Calculations on Mo1 O4 Sr1 [Cmcm, orthorhombic] with DFT (r2SCAN) yield a Voigt–Reuss–Hill shear modulus of 19.75 GPa, a Young's modulus (Voigt–Reuss–Hill average) of 52.37 GPa, a VRH Poisson's ratio of 0.326, a polycrystalline longitudinal elastic wave velocity vl of 4.305 km/s and a polycrystalline shear wave velocity of 2.188 km/s. Measurements on Mo1 O4 Sr1 (I41/a) find a shear modulus of 33 GPa, a Young's modulus of 87 GPa, a Poisson's ratio of 0.278 (298 K, Hill average from single-crystal elastic constants, ultrasonic pulse), a longitudinal speed of sound of 5.106 km/s (298 K, Hill average from single-crystal elastic constants, ultrasonic pulse) and a transverse speed of sound of 2.83 km/s (298 K, Hill average from single-crystal elastic constants, ultrasonic pulse).
With r2SCAN0, we obtain for As3 Ga4 Sb1 [P-4m2, tetragonal] (constrained to the In4As3Sb lattice) (remark: doubtful: the run may have ended in a false, metastable or unconverged electronic or spin state) a calculated smallest direct gap of 0.638 eV. Experiment gives GaAs0.75Sb0.25 (alloy, F-43m) a band gap of 1.08 eV (film, 300 K, photoemission).
Calculations on In2GaAlSbP3 [P1] with DFT (r2SCAN) yield a harmonic average of the effective mass of holes over crystal directions of 0.190 m0, a frequency of the highest optical mode at Γ in the computed cell of 415.7 cm-1 and an energy relative to the composition-weighted average of In2GaAlP4 and In2GaAlSb4 in their I-4 forms of 36.75 meV atom⁻¹.
Calculations on Cl5 Sb1 Sr4 [Immm, orthorhombic] with rMS-RPBEl yield a formation enthalpy of -2.08 eV per atom.
Calculations on chalcopyrite CuGaSe2 [I-42d] (at 0.5 GPa) with DFT (r2SCAN) yield an a-axis lattice constant of 5.597 Å, a cell parameter along the c axis of 11.08 Å, a crystal density of 5.574 g/cm^3, an average distance from each atom to its closest neighbor of 2.409 Å, a minimum distance from Cu to its nearest neighbors of 2.403 Å and a first-shell Cu bond distance (max.) of 2.403 Å. As measured, CuGaSe2 (chalcopyrite, I-42d) at ambient pressure has a = 5.618, c = 11.01 Å (298 K) and a density of 5.56 g/cm³.
Calculations on RhAsSe [P213] with DFT-PBEsol yield a frequency of the highest optical mode at Γ in the computed cell of 276.6 cm-1.
Calculations on Ga4 Se1 Te5 [R-3m, rhombohedral] with HISS yield a calculated bandgap of 0.00 eV.
With B3PW91, we obtain for C3 N6 Y2 [C2/m, monoclinic] a calculated smallest direct gap of 4.171 eV.
Calculations on Cu1 Ga4 In1 S8 [P-42m, tetragonal] with DFT (LDA) (remark: doubtful: it includes the strain energy of another functional's geometry) yield a formation enthalpy of -0.70 eV per atom.
Calculations on Ag2 I6 Te1 [R-3, rhombohedral] with DFT (r2SCAN) (remark: doubtful: it includes the strain energy of another functional's geometry) yield a formation enthalpy of -0.38 eV per atom.
With DFT-PBEsol, we obtain for ScHfZnGa [P4mm] a lowest zone-center optical phonon frequency (negative if imaginary) of 121.8 cm-1, a basal-plane resistivity due to electron-phonon scattering at 300 K of 31.95 μΩ·cm, an e-ph resistivity at 300 K (I ∥ c) of 41.75 μΩ·cm, a dimensionless electron–phonon coupling λel-ph of 0.121 and a mean free path of electrons at 300 K of 15.10 nm.
Calculations on Al1 N3 Sc1 Y1 [P3m1, trigonal] with DFT-PBEsol yield a formation enthalpy of -1.63 eV per atom.
With optB86b-vdW, we obtain for Mg1 Ru1 Sc1 [P-62m, hexagonal] an average volume per atom of 17.6 Å³/atom.
With r2SCAN+D3(BJ), we obtain for Pt3 S3 Se5 Ti1 [Pm, monoclinic] a lowest zone-center optical phonon frequency (negative if imaginary) of 25.54 cm-1.
Calculations on Al3 Ni2 Ta1 [P4/mmm, tetragonal] with PET-OMat-S (machine-learned potential) yield an average volume per atom of 13.6 Å³/atom.
With DFT-PBEsol, we obtain for Cd1 S1 Se1 Zn1 [Cm, monoclinic] a formation enthalpy of -0.64 eV per atom.
Calculations on Ba4 Se1 Te3 [Pmmm, orthorhombic] (biaxial ε∥ = -0.8%, (001) plane) with DFT-PBEsol yield a lowest zone-center optical phonon frequency (negative if imaginary) of 40.42 cm-1, a direction-averaged optical dielectric constant of 6.146 and a directionally averaged long-wavelength refractive index of 2.479.
Calculations on Ba2Sr2CuPdO4Se2 [I-4m2] with vdW-DF3-opt1 yield an average volume per atom of 19.2 Å³/atom.
With DFT (r2SCAN), we obtain for Hg2SeTe [P3m1] (on the lattice of Cd2SeTe) (remark: without LO-TO splitting) a highest-frequency Γ mode without LO–TO splitting of 172 cm-1.
With DFT (r2SCAN), we obtain for Be1 Hg4 Te5 [I-4, tetragonal] an average volume per atom of 32.3 Å³/atom.
Calculations on O5 P2 Rb2 S1 [Imm2, orthorhombic] with hybrid DFT (HSE06) yield a calculated bandgap of 5.46 eV.
With hybrid DFT (HSE06), we obtain for Mo1 Nb1 Ru1 Zr1 [F-43m, cubic] an incompressibility of 214 GPa.
Calculations on Ga1 O4 V1 [I41/amd, tetragonal] (6 GPa) with DFT (r2SCAN) yield a lowest zone-center optical phonon frequency (negative if imaginary) of -110.4 cm-1, a direction-averaged optical dielectric constant of 4.695 and a directionally averaged long-wavelength refractive index of 2.167.
With DFT (r2SCAN), we obtain for Ag1 Ti2 [I4/mmm, tetragonal] (-0.5% [001] uniaxial strain) a near-Fermi-level density of states (DOS, window half-width ≈ 0.2 eV) of 0.568 states/eV per atom, a mean magnitude of the group velocity on the Fermi surface of 3.773 10⁵ m/s, an energy relative to the unstrained structure of -0.030 meV atom⁻¹ and a uniaxial normal stress (compression negative) of -0.269 GPa.
Calculations on Ca3 F2 Ge1 [Cmcm, orthorhombic] (constrained to the Ca3SnF2 lattice) with PBE0 yield a calculated bandgap of 1.70 eV.
With M08-HX, we obtain for Mg1 Te1 [Pmmn, orthorhombic] a calculated bandgap of 5.16 eV. In the lab, Mg1 Te1 (phase not stated) shows a band gap of 3.49 eV.
With DFT (LDA), we obtain for Hg3 S1 Se2 [Imm2, orthorhombic] a calculated bandgap of 0.00 eV.
Calculations on Ba1 Mg1 Zn2 [Amm2, orthorhombic] with rev-vdW-DF2 yield a near-Fermi-level density of states (DOS, window half-width ≈ 0.2 eV) of 0.651 states/eV per atom and a mean magnitude of the group velocity on the Fermi surface of 4.743 10⁵ m/s.
Calculations on O6 Sc1 Sr2 Ta1 [P4/mmm, tetragonal] with WC yield a formation enthalpy of -3.25 eV per atom.
Calculations on Cl6 Rb2 S1 [Fm-3m, cubic] (constrained to the Rb2SeCl6 lattice) with DD-PBE0 yield a calculated smallest direct gap of 4.149 eV.
With EV93, we obtain for Ca4Bi2O [I4/mmm] (+2.25% shear strain between [001] and [110]) a calculated bandgap of 0.86 eV.
Calculations on CdHgZn2S4 [Cm] (+1.5% uniaxial strain along [010], other dimensions held) with hybrid DFT (HSE06) yield a calculated smallest direct gap of 2.022 eV.